Simulation summary

Task: estimate the LDA on PBEsol geometries result for amorphous-phase Ta48C12N40 (formed by rapid cooling of the melt) (remark: some light atoms bonded to each other; a learned potential made the glass).
Answer: density of states at the Fermi level 0.32 states/(eV atom)

Task: estimate the r2SCAN result for a freestanding NW (wire axis ∥ [2-1-10], D = 0.97 nm) of VSi2 (P6222, hexagonal) (wire stoichiometry V9Si18, 27 atoms in the 1D unit cell) (remark: partly reconstructed from the ideal cut; magnetic here, unlike the bulk, perhaps spuriously).
Answer: density of states at the Fermi level 0.405 states/(eV atom)